DFT results

Compound	Symmetry	System	Method	Mass-weighted lattice relaxation ΔQ between the +1 and 0 charge states [amu^½ Å]	ΔR_max between charge states +1 and 0 [Å]
diamond cubic silicon	Fd-3m	nitrogen interstitial, total magnetic moment 0 μB for q = +1 and 1 μB for q = 0	HSE06 hybrid DFT	1.89	0.33